Calculated properties

Within r2SCAN+rVV10, the reaction Si-O + NH3 → Si-NH2 + H-O of one molecule with one Si-O bond in amorphous SiOₓ with x = 1.5 (modelled as Si44O66) (at one 1.62 Å bond picked as typical, with the attacked Si bonded to 3 O and 1 Si, and the leaving O to 2 Si at an angle of 150° to the bond, before the molecule comes) (remark: the glass is a bond-switching model) is found to have a QTAIM charge of the attacked Si center of 2.29 e and a Bader charge of the leaving oxygen of -1.64 e.
Within r2SCAN+rVV10, the reaction Si-O + HCl → Si-Cl + H-O of one molecule with one Si-O bond in BPSG oxide with atomic ratios B/Si = 3/14 and P/Si = 2/14 (simulation cell Si$_{28}$B$_{6}$P$_{4}$O$_{75}$) (reactant geometry with the molecule by one typical bond, r(Si–O) = 1.61 Å, θ(Si–O–Si) = 150°, CN(attacked Si) = 4 O, CN(leaving O) = 2 Si) (remark: the glass is a bond-switching model) is found to have a QTAIM charge of the attacked Si center of 3.27 e, a Bader charge of the leaving oxygen of -1.63 e, a Bader charge on the Cl atom of the molecule of -0.35 e and a Bader charge on the transferred H atom of 0.35 e.
The reaction Si-H + HBr → Si-Br + H2 of one molecule with one Si-H bond in a-SiC:H with 42 at.% H (modeled as Si$_{40}$C$_{44}$H$_{60}$) (at one 1.49 Å bond picked for a low transition state, with the attacked Si bonded to 1 H and 3 C, and the leaving H to 1 Si, at the transition state) was studied in r2SCAN+rVV10 (remark: the glass is a bond-switching model), where its QTAIM charge of the attacked Si center equals 2.67 e, its Bader charge of the leaving hydrogen equals -0.15 e, its Bader charge on the Br atom of the molecule equals -0.66 e and its Bader charge on the transferred H atom equals 0.08 e.
Within r2SCAN+rVV10, the reaction Si-CH3 + H2S → Si-SH + CH4 of one molecule with one Si-CH3 bond in p-OSG (SiCOH) with 2 CH3 per 3 Si (cell composition Si$_{27}$C$_{18}$O$_{45}$H$_{54}$) (at one 1.84 Å bond picked as typical, with the attacked Si bonded to O at 1.62, O at 1.62, O at 1.64 and C at 1.84 Å, and the leaving C to H at 1.09, H at 1.09, H at 1.09 and Si at 1.84 Å at angles of 111°, 111° and 111° to the bond, in the product) (remark: the glass is a bond-switching model) is found to have a QTAIM charge of the attacked Si center of 3.14 e and a Bader charge on the S atom of the molecule of -0.66 e.
The reaction Si-O + H2S → Si-SH + H-O of one molecule with one Si-O bond in FSG (SiOF) with 7 at.% F (modeled as Si$_{36}$F$_{8}$O$_{68}$) (at one 1.59 Å bond picked as typical, with the attacked Si bonded to 1 F and 3 O, and the leaving O to 2 Si at an angle of 153° to the bond, before the molecule comes) was studied in r2SCAN+rVV10 (remark: the glass is a bond-switching model), where its QTAIM charge of the attacked Si center equals 3.28 e and its Bader charge of the leaving oxygen equals -1.64 e.
Within r2SCAN+rVV10, the reaction Si-N + HCl → Si-Cl + H-N of one molecule with one Si-N bond in non-crystalline Si$_{2}$N$_{2}$O (at one 1.73 Å bond picked for a low transition state, with the attacked Si bonded to 1 O and 3 N, and the leaving N to 3 Si at angles of 93° and 156° to the bond, before the molecule comes) (remark: a learned potential made the glass) is found to have a QTAIM charge of the attacked Si center of 3.10 e and a Bader charge of the leaving nitrogen of -2.31 e.